formula	space group	case	method	remark	result
(110)-oriented Na3Bi surface	Fm-3m, no. 225	5.4 Å film	PBEsol	-	electron affinity 2.91 eV
KPb	P4/mmm, no. 123	-	PBEsol	doubtful: the cell and its end members may not have kept one structure	energy of mixing from K and Pb in the Fm-3m structure -50.55 meV/atom
ZrTi3Te4P2	-	two-dimensional (2D) nanosheet	LDA	doubtful: it includes the strain energy of another functional's geometry	formation energy -0.97 eV per atom
(001)-oriented KFeSe2 surface	C2/c, no. 15	10.4 Å film	PBE	not the ground state	mean distance to the nearest neighbour 2.553 Å; distance between the film's outermost nuclei 9.500 Å; shortest distance between two atoms 2.205 Å
(110)-oriented WAl4 surface	I4/m, no. 87	4.6 Å film	PBE	-	work function 3.93 eV
Mg2ZnO3	P2/m	neutral O vacancy (site 4 of 4), 48-atom cell, from the pure elements	r2SCAN+rVV10	doubtful: it includes the strain energy of another functional's geometry	formation energy 6.41 eV
Sc4SSe3Te2	-	As_{Te} in a sheet, 1 in 4	HSE06	doubtful	work function 5.80 eV
KLiMnO2	C2/m	Fe substituting for Mn, 1 in 6	LAK	doubtful: it includes the strain energy of another functional's geometry	substitution energy 1.33 eV